Calculated properties

formula, system, theory, remark, oxygen-17 quadrupolar coupling C_Q [MHz]
amorphous InGaZnO4 (cooled at 3 K/ps), "O atom (bonded to 1 In, 1 Ga and 2 Zn; 3.04 Å from the defect) at an O vacancy (charge 0; the missing O was bonded to 1 Ga and 2 Zn; nearest metals Ga at 1.4 Å, Zn at 1.8 Å, Zn at 1.9 Å, Ga at 2.9 Å and Ga at 3.0 Å)", HSE06 on r2SCAN geometries, such values missed their lab check; a learned potential made the glass, -0.69